First-principles data

monoclinic Bi3Sb2Se2 (C2/m, #12) was studied in BEEF-vdW, where its cell volume per atom equals 33.9 Å³/atom.
Ca3ScAu4 (P4/mmm) (-4.5% biaxial strain in the (001) plane, other dimensions held) was studied in r²SCAN, where its near-Fermi-level density of states (DOS, window half-width ≈ 0.2 eV) equals 0.611 states/eV per atom and its mean in-plane normal stress in the tension-positive convention equals -8.222 GPa.
cubic NaBa2O6Br (Fm-3m, #225) was studied in LDA, where its Voigt-Reuss-Hill Poisson ratio ν_VRH equals 0.241, its polycrystalline longitudinal sound velocity equals 5.657 km s⁻¹, its transverse sound velocity v_t of the polycrystalline aggregate equals 3.303 km s⁻¹ and its θ_D from the mean sound velocity equals 462.1 K.
Within rev-vdW-DF2, monoclinic Zr3Te2Se (C2/m, #12) is found to have a cell volume per atom of 23.5 Å³/atom.